First-principles data

crystal & symmetry & case & theory & remark & substitution energy [eV] \\
\hline
thortveitite-type In2Ge2O7 & C2/m & Nb substituting for In, 1 in 6 & GGA-PBEsol & doubtful & -1.40 \\
D019 Mn3Ga & P6_3/mmc & Hf_Mn defect, substituted fraction x = 1/18 & HSE & not the ground state; doubtful & -0.36 \\
stannite copper zinc germanium sulfide & I-42m & Ir_Zn defect, substituted fraction x = 1/4 & HSE & doubtful: it includes the strain energy of another functional's geometry & 3.32 \\
pyrochlore yttrium ruthenate & - & Sn_Y defect, substituted fraction x = 1/8 & r²SCAN & doubtful & 6.02 \\
CsC2N5 & C2/c & Al_C defect (2-fold site), substituted fraction x = 1/8 & GGA-PBEsol & doubtful: the cell isn't fully relaxed & 2.43 \\
intermetallic Ti2NbAl3 & Cmmm & In_Al defect (next to 4 Al, 2 Nb and 6 Ti), substituted fraction x = 1/18 & SevenNet-0 (machine-learned potential) & - & 0.75 \\
Li2CaMgCl6 (lithium calcium magnesium chloride) & R3 & Sc_Ca defect, substituted fraction x = 1/4 & GGA-PBEsol & - & 2.08 \\
BaCaHf2O6 (barium calcium hafnium oxide) & Imm2 & Cl_O defect (site 2 of 3), substituted fraction x = 1/18 & GGA-PBEsol & - & 4.70 \\